First-principles data

With HSE06, we obtain for the Pd-Au-Zn compound PdAuZn$_{10}$ (C2/m) (remark: without LO-TO splitting) a highest optical phonon frequency at Γ of 197 cm-1.

With r²SCAN, we obtain for cubic ZrN ((111) plane strained biaxially by -0.8%) (remark: without LO-TO splitting) a highest optical phonon frequency at Γ of 497 cm-1.

With LDA, we obtain for Ba$_4$AsSe$_2$I (P2/m) (remark: without LO-TO splitting) a highest optical phonon frequency at Γ of 150 cm-1.

Calculations on InAlO$_3$ (indium aluminum oxide) (R3m) with PBEsol (remark: without LO-TO splitting) yield a highest optical phonon frequency at Γ of 648 cm-1.